DFT results

formula  space group  theory  result  experimental value
Mg₂OSe  Pmmn, No. 59  r2SCAN meta-GGA  ρ_calc 3.95 g/cm³; energy above the convex hull of competing phases 71 meV atom⁻¹; E_coh 4.35 eV/atom  -
CuCd₂InS₄  I4̄2m, No. 121  r2SCAN+rVV10  ρ_calc 4.82 g/cm³; energy above the convex hull of competing phases 10 meV atom⁻¹; E_coh 3.42 eV/atom  -
Sr₂Zn₃Ge  Cm, No. 8  r2SCAN meta-GGA  ρ_calc 5.29 g/cm³; energy above the convex hull of competing phases 58 meV atom⁻¹; E_coh 2.37 eV/atom; DOS at the Fermi level 0.44 per eV per atom  -
Ti₄WIr₃  Im3̄m, No. 229  r2SCAN meta-GGA  ρ_calc 13.18 g/cm³; energy above the convex hull of competing phases 9 meV atom⁻¹; E_coh 6.80 eV/atom; DOS at the Fermi level 0.60 per eV per atom  -
Na₂NdP₅O₁₅  Cc, No. 9  r2SCAN meta-GGA  ρ_calc 3.29 g/cm³; energy above the convex hull of competing phases 34 meV atom⁻¹  -
body-centered cubic W  -  r2SCAN meta-GGA  ρ_calc 19.11 g/cm³; energy above the convex hull of competing phases -3 meV atom⁻¹; DOS at the Fermi level 0.38 per eV per atom  density 19.3 g/cm³ (bulk)
UHSe  P6̄m2, No. 187  r2SCAN meta-GGA  ρ_calc 9.68 g/cm³; energy above the convex hull of competing phases -92 meV atom⁻¹; E_coh 4.69 eV/atom  -
InGeSe  R-3m  r2SCAN meta-GGA  ρ_calc 5.23 g/cm³; energy above the convex hull of competing phases 5 meV atom⁻¹; E_coh 3.38 eV/atom  -
Na₂MnGeO₄  Pc, No. 7  r2SCAN+U  ρ_calc 3.56 g/cm³; energy above the convex hull of competing phases -16 meV atom⁻¹  -
ZrCoP  Pnma  r2SCAN meta-GGA  ρ_calc 7.27 g/cm³; energy above the convex hull of competing phases -66 meV atom⁻¹; E_coh 5.74 eV/atom; DOS at the Fermi level 0.14 per eV per atom  -
Cu2MgIn2S5  C2221  r2SCAN meta-GGA  ρ_calc 4.18 g/cm³; energy above the convex hull of competing phases 12 meV atom⁻¹; E_coh 3.74 eV/atom  -
Sc₄GeN₃  P6₃/mmc, No. 194  r2SCAN meta-GGA  ρ_calc 4.59 g/cm³; energy above the convex hull of competing phases 31 meV atom⁻¹; E_coh 6.12 eV/atom; DOS at the Fermi level 0.14 per eV per atom  -
MgAl₂Ge₂  P3̄m1, No. 164  r2SCAN meta-GGA  ρ_calc 3.78 g/cm³; energy above the convex hull of competing phases -25 meV atom⁻¹; E_coh 3.46 eV/atom; DOS at the Fermi level 0.09 per eV per atom  -
Mg₂CdO₃  P3̄m1, No. 164  DFT (PBEsol)  ρ_calc 5.48 g/cm³; energy above the convex hull of competing phases 44 meV atom⁻¹  -
InSn₂S₄  R3̄m, No. 166  r2SCAN meta-GGA  ρ_calc 4.77 g/cm³; energy above the convex hull of competing phases 85 meV atom⁻¹; E_coh 3.47 eV/atom; DOS at the Fermi level 0.39 per eV per atom  -
Ca₂BN  C2/m, No. 12  r2SCAN meta-GGA  ρ_calc 2.20 g/cm³; energy above the convex hull of competing phases 15 meV atom⁻¹; E_coh 4.61 eV/atom; DOS at the Fermi level 0.29 per eV per atom  -
Cs₄O  I4₁/amd, No. 141  rev-vdW-DF2  ρ_calc 2.36 g/cm³; energy above the convex hull of competing phases 37 meV atom⁻¹; DOS at the Fermi level 0.60 per eV per atom  -
HoNiO₃ perovskite  Pnma, No. 62  r2SCAN meta-GGA  ρ_calc 8.71 g/cm³; energy above the convex hull of competing phases -60 meV atom⁻¹; DOS at the Fermi level 0.12 per eV per atom  -
TbNiGa  Pnma  r2SCAN meta-GGA  ρ_calc 8.95 g/cm³; energy above the convex hull of competing phases -31 meV atom⁻¹; DOS at the Fermi level 0.59 per eV per atom  -
Ti₄VN₄  I4/m, No. 87  r2SCAN meta-GGA  ρ_calc 5.35 g/cm³; energy above the convex hull of competing phases 25 meV atom⁻¹; E_coh 6.45 eV/atom; DOS at the Fermi level 0.35 per eV per atom  -
Sr₂CaWO₆  I4/m, No. 87  r2SCAN meta-GGA  ρ_calc 5.95 g/cm³; energy above the convex hull of competing phases 17 meV atom⁻¹; E_coh 6.10 eV/atom  -
inverse perovskite Yb₃SnO  -  r2SCAN meta-GGA  ρ_calc 10.08 g/cm³; energy above the convex hull of competing phases -69 meV atom⁻¹; E_coh 4.21 eV/atom; DOS at the Fermi level 0.39 per eV per atom  -
Ba₂Mo₃O₁₀  C2/m, No. 12  r2SCAN+rVV10  ρ_calc 6.00 g/cm³; energy above the convex hull of competing phases 68 meV atom⁻¹; E_coh 5.99 eV/atom; DOS at the Fermi level 0.03 per eV per atom  -
Na₂Ge(OH)₆  P3̄, No. 147  r2SCAN+rVV10  ρ_calc 2.84 g/cm³; energy above the convex hull of competing phases -15 meV atom⁻¹; E_coh 3.96 eV/atom  -
ScInS₃  R3̄, No. 148  r2SCAN+rVV10  ρ_calc 3.96 g/cm³; energy above the convex hull of competing phases 31 meV atom⁻¹; E_coh 4.68 eV/atom  -
Mg4MnS5  I-4  r2SCAN+rVV10  ρ_calc 2.32 g/cm³; energy above the convex hull of competing phases 57 meV atom⁻¹; E_coh 4.13 eV/atom  -
Hf₄CO  P2/m, No. 10  r2SCAN meta-GGA  ρ_calc 13.09 g/cm³; energy above the convex hull of competing phases 64 meV atom⁻¹; E_coh 7.34 eV/atom; DOS at the Fermi level 0.40 per eV per atom  -
CdInAsS  R3m, No. 160  r2SCAN meta-GGA  ρ_calc 5.13 g/cm³; energy above the convex hull of competing phases 20 meV atom⁻¹; E_coh 2.90 eV/atom  -
NbTe₂  P6₃mc, No. 186  r2SCAN+D4  ρ_calc 6.88 g/cm³; DOS at the Fermi level 0.34 per eV per atom  NbTe2 (C2/m): density 7.6 g/cm³
NaInSe₂  Fd3̄m, No. 227  r2SCAN+rVV10  ρ_calc 5.25 g/cm³; energy above the convex hull of competing phases 10 meV atom⁻¹; E_coh 3.30 eV/atom  -
InAsSe  Pnma, No. 62  r2SCAN+rVV10  ρ_calc 5.19 g/cm³; energy above the convex hull of competing phases 47 meV atom⁻¹; E_coh 3.21 eV/atom  -
Ca₃In₂O₆  Pbam, No. 55  r2SCAN meta-GGA  ρ_calc 5.06 g/cm³; energy above the convex hull of competing phases 55 meV atom⁻¹; E_coh 5.11 eV/atom  -